First-principles data

When tetragonal Ti<sub>2</sub>HfIr<sub>2</sub>CoAl<sub>2</sub> (P-4m2) is calculated with PBEsol, the elastic constant C33 is 195.3 GPa, the elastic constant C44 is 109.9 GPa, the Poisson's ratio (Hill average) is 0.350, the longitudinal speed of sound in a polycrystal is 4.990 km/s, the transverse speed of sound in a polycrystal is 2.396 km/s and the elastic Debye temperature is 328.1 K.
We ran mBEEF on triclinic C<sub>34</sub>H<sub>20</sub>F<sub>4</sub>O<sub>2</sub> (P-1) (remark: doubtful) and found that its mean electron effective mass is 3.14 electron masses.
We ran SevenNet-0 (machine-learned potential) on tetragonal Mn-Pt-Co compound MnPt<sub>4</sub>Co<sub>5</sub> (P4/m) (remark: without LO-TO splitting) and found that its highest zone-center phonon frequency is 188 cm⁻¹.
We ran PET-OMat-S (machine-learned potential) on Hg3ZnSTe3 (R3m) and found that its shear modulus (Hill average) is 14.78 GPa, its Young's modulus (Hill average) is 39.23 GPa, its elastic constant C11 is 61.25 GPa, its elastic constant C12 is 26.47 GPa, its elastic constant C13 is 23.52 GPa and its elastic constant C33 is 71.09 GPa.
We ran HISS on monoclinic strontium copper nickel fluoride (SrCu<sub>2</sub>NiF<sub>8</sub>) (P2/m) (remark: not the ground state; doubtful) and found that its calculated band gap is 5.02 eV.
We ran PET-OMAD-S (machine-learned potential) on rhombohedral Au-Cu compound Au<sub>3</sub>Cu<sub>2</sub> (R-3m) (on the lattice of Pd3Cu2) and found that its elastic constant C44 is 38.74 GPa, its Poisson's ratio (Hill average) is 0.410, its longitudinal speed of sound in a polycrystal is 4.542 km/s, its transverse speed of sound in a polycrystal is 1.772 km/s and its elastic Debye temperature is 251.7 K.
When BaTiSe3 (P63/mmc) (-2% uniaxial strain along [0001]) is calculated with rMS-RPBEl (remark: doubtful), the density of states within about 0.2 eV of the Fermi level is 0.351 states/eV per atom.
We ran HSE06 on triclinic Ru-Ir-Ni-Al compound RuIrNi<sub>3</sub>Al<sub>5</sub> (P1) and found that its calculated band gap is 0.00 eV.
We ran PBEsol on Li7Au2 (P-31m) and found that its volume is 16.5 Å³ per atom.
When rhombohedral bismuth sulfide (Bi<sub>3</sub>S<sub>4</sub>) (R-3m) is calculated with r2SCAN+D3(BJ), the density of states within about 0.2 eV of the Fermi level is 0.335 states/eV per atom.
When SrZnTi2N4 (P4mm) is calculated with WC (remark: doubtful: it includes the strain energy of another functional's geometry), the formation energy is -1.28 eV per atom.
When Ti4TaAl5 (P4/mmm) (-1.6% biaxial strain in the (001) plane) is calculated with EAM (force field) (remark: doubtful: it relaxed to a cell whose proportions differ from the given one's by over 8%), the volume is 17.3 Å³ per atom.
When monoclinic Bi<sub>2</sub>TlS<sub>4</sub>Cl (C2/m) (at 1.5 GPa) is calculated with SCAN0, the calculated band gap is 2.48 eV.
We ran SevenNet-0 (machine-learned potential) on alpha-tellurium(IV) oxide (P4<sub>1</sub>2<sub>1</sub>2) (-1% uniaxial strain along [001]) and found that its energy relative to the unstrained cell is 0.254 meV/atom and its uniaxial stress, positive in tension is -0.527 GPa.
We ran OFR2 on orthorhombic Mo-Ru-Co compound MoRu<sub>4</sub>Co<sub>3</sub> (Cmm2) (remark: doubtful: it includes the strain energy of another functional's geometry) and found that its formation energy is 0.09 eV per atom.
We ran r²SCAN on orthorhombic V-Pd-Au compound VPdAu (Pmmm) (-2% uniaxial strain along [001]) and found that its longest distance from Pd to its first shell of neighbours is 2.808 Å and its mean transverse strain is 0.660 %.